DFT results

r2SCAN ΔSCF on r2SCAN+rVV10 geometries predicts that a surface Al atom (bonded to 5 O; 0.7 Å below the adsorbate-free surface's top heavy atom) beside reacted InMe3 (split into CH3In (on O) and 2 × CH3 (on Al)) on clean α-Al$_2$O$_3$(0001) (coverage 0.73 per nm²) (remark: its lab check passed, but had no case like this; its calibration, in a metal, may not carry over; other products may be lower) has a core-level Al 2p3/2 binding energy (from the vacuum level of the adsorbate-free surface, calibrated to one measured line) of 78.54 eV.